formula	space group	system	theory	result
HfNb$_3$Mo$_2$N$_6$	#156	point defect O$_{\mathrm{N}}$ (site 5 of 6), 4.17% O	r²SCAN	density of states within about 0.4 eV of the Fermi level 0.411 states/eV per atom
Zr$_4$P$_3$S	#166	neutral point defect V$_{\mathrm{S}}$, 32-atom cell	HSE	density of states within about 0.4 eV of the Fermi level 0.395 states/eV per atom
Mg$_2$NbRh$_4$In	#123	point defect Ga$_{\mathrm{In}}$, 1 in 4	HSE	density of states within about 0.4 eV of the Fermi level 0.217 states/eV per atom
WPd$_4$	#166	neutral point defect C$_{\mathrm{i}}$, 35-atom cell	N12	density of states within about 0.4 eV of the Fermi level 0.999 states/eV per atom
YZrCo$_2$	#123	-	DFT-LDA	density of states within about 0.4 eV of the Fermi level 0.927 states/eV per atom; spin polarisation near the Fermi level -2.83 %; largest spin moment on one atom 0.259 μB
MnCo$_3$PtNi$_3$	#25	-	r²SCAN	density of states within about 0.4 eV of the Fermi level 0.809 states/eV per atom; spin polarisation near the Fermi level -60.79 %; largest spin moment on one atom 3.572 μB
V$_2$ReMoS$_8$	#25	neutral point defect Vac$_{\mathrm{S}}$ (next to 2 Re and 1 V), 24-atom cell	DFT-LDA	density of states within about 0.4 eV of the Fermi level 0.415 states/eV per atom
Ta$_4$AuC$_2$As	#187	-	r²SCAN	density of states within about 0.4 eV of the Fermi level 0.341 states/eV per atom
La2Cr2C3	C2/m	Fe substituting for Cr, 1 in 8	GGA-PBEsol	density of states within about 0.4 eV of the Fermi level 0.696 states/eV per atom
Mg$_3$Ga	#166	-	r2SCAN+D3(BJ)-ATM+SOC	density of states within about 0.4 eV of the Fermi level 0.349 states/eV per atom
Sc$_2$CuAg$_3$	#99	-	r²SCAN	density of states within about 0.4 eV of the Fermi level 0.365 states/eV per atom
Ta$_4$AlC$_3$ MAX phase	-	point defect Au$_{\mathrm{Ta}}$ (6-fold site), 12.5% Au	GGA-PBEsol	density of states within about 0.4 eV of the Fermi level 0.318 states/eV per atom